formula & symmetry & system & method & remark & result \\
\hline
α-cristobalite SiO$_2$(101) with OSiMe3 and OH coverages of 2.4 and 2.4 nm⁻² & - & N atom (in a molecule with no bond to the surface; bonded to 2 C; accepting an H bond from O) of intact adsorbed imidazole, at a coverage of 0.61/nm² & r2SCAN on r2SCAN+rVV10 geometries & one of several forms of this termination & initial-state Bader charge of N (no core hole) -1.29 e; N Bader charge (core-hole state, incl. hole charge) -1.16 e; extra electrons in the adsorbate's Bader volumes with the core hole relative to the ground state (overestimate of charge transfer) 0.12 \\
h-BN & P6$_3$/mmc, No. 194 & Be$_\text{B}$-Al$_\text{B}$, expt. lattice, Q = -1 & r2SCAN & - & average net Bader charge of 2 nitrogen atoms at a distance of 2.7 Å from the defect centre -2.27 e; q$_{Bader}$(B) for one atom 2.8 Å from the defect center 2.22 e; average net Bader charge of 2 nitrogen atoms at a distance of 2.8 Å from the defect centre -2.22 e; q$_{Bader}$(B) for one atom 3.1 Å from the defect center 2.22 e; q$_{Bader}$(N) for one atom 3.2 Å from the defect center -2.22 e; q$_{Bader}$(B) for one atom 3.6 Å from the defect center 2.21 e \\
zircon (ZrSiO$_4$) & - & P$_\text{Si}$-N$_\text{O}$, charge -2, atom: N with 1 P at 1.57 Å and 2 Zr at 2.12 to 2.16 Å, part of the defect & r2SCAN & - & ground-state partial charge on nitrogen from Bader analysis -1.86 e \\
an extra N atom in amorphous Ta50N32O18 & - & in one cell, at the highest saddle of the easiest endless path, with nearby atoms Ta 2.01, Ta 2.02, Ta 2.10 Å away & r2SCAN & a learned potential made the glass & q$_{Bader}$(N) -1.49 e; estimated partial volume per N atom 2.4 Å³; largest shift in a host atom's position (one nitrogen atom) 0.66 Å \\
pristine AlN (10-10) facet & - & surface N atom (bonded to 4 Al; 0.1 Å below the adsorbate-free surface's top heavy atom) beside the adsorbed product of the step TiCl4 → TiCl3* + Cl*, at a coverage of 1.08/nm² & r2SCAN on r2SCAN+rVV10 geometries & the product may have lower forms & initial-state Bader charge of N (no core hole) -2.38 e; N Bader charge (core-hole state, incl. hole charge) -1.75 e \\
sinoite (Si$_2$N$_2$O) & - & N$_\text{O}$-N$_\text{O}$, defect charge of +2 & r2SCAN & - & q$_{Bader}$(N) for one atom 3.2 Å from the defect center -2.29 e; q$_{Bader}$(N) for one atom 3.3 Å from the defect center -2.29 e; average net Bader charge of 2 nitrogen atoms at a distance of 3.6 Å from the defect centre -2.28 e; q$_{Bader}$(O) for one atom 3.9 Å from the defect center -1.63 e; average net Bader charge of 2 nitrogen atoms at a distance of 4.0 Å from the defect centre -2.29 e \\
GaN & - & Vac$_\text{N}$-Li$_\text{Ga}$, charge -1, atom: N with 3 Ga at 1.88 to 1.90 Å and 1 Li at 1.95 Å, 2.0 Å from the defect & r2SCAN & the vacancy's electrons may be shared out unevenly & ground-state partial charge on nitrogen from Bader analysis -1.67 e; Bader charge difference Δq of N (defective minus pristine crystal) -0.06 e \\
β-Si$_3$N$_4$(0001) (6.0 NH$_2$/nm², 6.0 NH/nm²) & - & surface N atom (bonded to 2 H and Si, and to Co of the adsorbate; donating an H bond to N; level with the adsorbate-free surface's top heavy atom) beside the adsorbed product of the step Co(CO)3(NO) → Co(CO)2(NO)* + CO, at a coverage of 0.67/nm² & r2SCAN on r2SCAN+rVV10 geometries & the product may have lower forms & initial-state Bader charge of N (no core hole) -1.56 e; N Bader charge (core-hole state, incl. hole charge) -1.45 e \\
NH/TiN(111) (1 ML, bulk-continuation N sites) & - & surface N atom (bonded to 2 H and 3 Ti; donating an H bond to Cl, donating an H bond to N; 0.2 Å above the adsorbate-free surface's top heavy atom) beside intact adsorbed AlCl3, at a coverage of 1.08/nm² & r2SCAN on r2SCAN+rVV10 geometries & an idealized termination; a bond of the surface opens & initial-state Bader charge of N (no core hole) -1.51 e; N Bader charge (core-hole state, incl. hole charge) -1.41 e \\
bare Cu(100) slab & - & N atom (bonded to 2 C and Si, and to Cu of the surface; one of 2 alike) of intact adsorbed SiMe2(NMe2)2, at a coverage of 0.99/nm² & r2SCAN on r2SCAN+rVV10 geometries & the hole is probably overscreened in this small cell & N Bader charge (core-hole state, incl. hole charge) -1.31 e; extra electrons in the adsorbate's Bader volumes with the core hole relative to the ground state (overestimate of charge transfer) 0.40 \\
hydroxylated monoclinic ZrO2(-111), with 4.5 bridging OH per nm² & - & N atom (in C4H13HfN2O; bonded to 2 C and Hf) of the adsorbed product of the step O-Hf(NMe2)3* + H2O → O-Hf(NMe2)2(OH)* + HNMe2 (earlier: Hf(NMe2)4 binds at O-H and loses NMe2 as HNMe2), coverage 0.75 per nm² & r2SCAN on r2SCAN+rVV10 geometries & the product may have lower forms & initial-state Bader charge of N (no core hole) -1.32 e; N Bader charge (core-hole state, incl. hole charge) -1.21 e; extra electrons in the adsorbate's Bader volumes with the core hole relative to the ground state (overestimate of charge transfer) 0.21 \\
clean Ge(100)-p(2×2) with buckled dimers & - & N atom (in C8H24N4Ta; bonded to 2 C and Ta; N-C 1.45 to 1.46 Å, N-Ta 2.04 Å) of the adsorbed product of the step Ta(NMe2)5 → Ta(NMe2)4* + NMe2*, at a coverage of 0.78/nm² & r2SCAN on r2SCAN+rVV10 geometries & the product may have lower forms & initial-state Bader charge of N (no core hole) -1.23 e; N Bader charge (core-hole state, incl. hole charge) -1.19 e; extra electrons in the adsorbate's Bader volumes with the core hole relative to the ground state (overestimate of charge transfer) 0.40 \\
an extra N atom in amorphous Ta75Si25 & - & in one cell, at the highest saddle of the easiest endless path, with nearby atoms Si 1.82, Ta 2.12, Ta 2.14, Ta 2.36, Ta 2.44, Ta 2.65 Å away & r2SCAN & a learned potential made the glass & q$_{Bader}$(N) -1.88 e; estimated partial volume per N atom 4.3 Å³; largest shift in a host atom's position (one silicon atom) 0.77 Å \\
bare Co(0001) & - & N atom (bonded to C and N, and to Co of the surface) of intact adsorbed 1,2,4-triazole, coverage 1.19 per nm² & r2SCAN on r2SCAN+rVV10 geometries & - & initial-state Bader charge of N (no core hole) -0.78 e; N Bader charge (core-hole state, incl. hole charge) -0.84 e; extra electrons in the adsorbate's Bader volumes with the core hole relative to the ground state (overestimate of charge transfer) 0.74 \\
one additional N atom incorporated in an amorphous Ru$_{37}$Ta$_{37}$N$_{26}$ matrix & - & in one cell, at the most stable site, with nearby atoms Ta 2.05, Ta 2.05, Ta 2.09, Ru 2.17 Å away & r2SCAN & a learned potential made the glass & q$_{Bader}$(N) -1.45 e; estimated partial volume per N atom 0.8 Å³; largest shift in a host atom's position (one tantalum atom) 0.38 Å \\
structurally distorted (100)-oriented cubic TaN with a bare surface & - & surface N atom (bonded to 2 Ta, and to C of the adsorbate; 0.8 Å above the adsorbate-free surface's top heavy atom) beside reacted CF2 (split into C (on N and Ta) and 2 × F (on Ta)), at a coverage of 0.65/nm² & r2SCAN on r2SCAN+rVV10 geometries & the thin slab distorts; the surface is metastable, as it has a lower form; other products may be lower & initial-state Bader charge of N (no core hole) -1.32 e; N Bader charge (core-hole state, incl. hole charge) -1.24 e \\